DFT (r2SCAN) run on Zr2N (#164) (remark: metallic, and in good metals electrons carry most of the heat) finished: B/G ratio = 2.20, speed of longitudinal sound waves = 6.20 km/s, shear sound velocity = 3.30 km/s, average sound velocity = 3.69 km/s, characteristic Debye temperature Θ = 433 K, amorphous limit of the lattice thermal conductivity = 1.1 W m-1 K-1